First-principles data

FeVZr (Imma) by r2SCAN => unscreened plasma energy of free electrons 3.81 eV, least unscreened plasma energy over polarisations 3.67 eV, lowest plasmon 9.33 eV, plasmonic quality −ε1/ε2 at 633 nm 0.08, sunlight absorbed by an opaque piece 40 %, daylight through a 10 nm film 17 %
Zn3Au12Ag (P4/mmm) by r2SCAN => unscreened plasma energy of free electrons 7.31 eV, least unscreened plasma energy over polarisations 6.92 eV, plasmonic quality −ε1/ε2 at 633 nm 3.0, sunlight absorbed by an opaque piece 21 %, daylight through a 10 nm film 53 %, width of hyperbolic range 0.00 eV
Ga3In4Zn (C2/m) by r2SCAN => unscreened plasma energy of free electrons 7.77 eV, least unscreened plasma energy over polarisations 6.73 eV, lowest plasmon 12.00 eV, plasmonic quality −ε1/ε2 at 633 nm 1.6, sunlight absorbed by an opaque piece 13 %, daylight through a 10 nm film 10 %
GaAuPd2 (Fmmm) by r2SCAN => unscreened plasma energy of free electrons 2.99 eV, least unscreened plasma energy over polarisations 2.49 eV, plasmonic quality −ε1/ε2 at 633 nm 0.24, sunlight absorbed by an opaque piece 37 %, daylight through a 10 nm film 20 %, width of hyperbolic range 0.00 eV
Ag3PtCa4 (P4/mmm) by r2SCAN => unscreened plasma energy of free electrons 5.58 eV, least unscreened plasma energy over polarisations 5.52 eV, lowest plasmon 10.50 eV, plasmonic quality −ε1/ε2 at 633 nm 1.2, sunlight absorbed by an opaque piece 31 %, daylight through a 10 nm film 47 %
Ca2PtZn5 (Cmcm) by r2SCAN => unscreened plasma energy of free electrons 4.28 eV, least unscreened plasma energy over polarisations 3.85 eV, lowest plasmon 10.72 eV, plasmonic quality −ε1/ε2 at 633 nm 0.88, sunlight absorbed by an opaque piece 27 %, daylight through a 10 nm film 28 %
Y2RuIr3Si4 (P-4m2) by r2SCAN => unscreened plasma energy of free electrons 4.20 eV, least unscreened plasma energy over polarisations 2.18 eV, lowest plasmon 19.92 eV, sunlight absorbed by an opaque piece 44 %, daylight through a 10 nm film 30 %, width of hyperbolic range 0.00 eV
La3Te4 (I-43d) by r2SCAN+rVV10 => unscreened plasma energy of free electrons 2.08 eV, lowest plasmon 15.01 eV, sunlight absorbed by an opaque piece 69 %, daylight through a 10 nm film 49 %, mean interband ε2 from 800 to 2500 nm 5.2
ZnGa3 (Pm-3m) by r2SCAN => unscreened plasma energy of free electrons 11.44 eV, lowest plasmon 13.72 eV, plasmonic quality −ε1/ε2 at 633 nm 3.6, sunlight absorbed by an opaque piece 8 %, daylight through a 10 nm film 8 %, mean interband ε2 from 800 to 2500 nm 90
ScYS (Pmmn) by r2SCAN => unscreened plasma energy of free electrons 2.81 eV, least unscreened plasma energy over polarisations 1.99 eV, lowest plasmon 12.97 eV, plasmonic quality −ε1/ε2 at 633 nm 0.38, sunlight absorbed by an opaque piece 46 %, daylight through a 10 nm film 41 %
Mg2AgZn3 (Fmmm) by r2SCAN => unscreened plasma energy of free electrons 7.19 eV, lowest plasmon 10.94 eV, plasmonic quality −ε1/ε2 at 633 nm 0.44, sunlight absorbed by an opaque piece 21 %, daylight through a 10 nm film 13 %, width of hyperbolic range 0.00 eV
ZnIr2Sc3 (P4/mmm) by r2SCAN => unscreened plasma energy of free electrons 3.77 eV, least unscreened plasma energy over polarisations 3.51 eV, lowest plasmon 13.08 eV, plasmonic quality −ε1/ε2 at 633 nm 0.38, sunlight absorbed by an opaque piece 42 %, daylight through a 10 nm film 35 %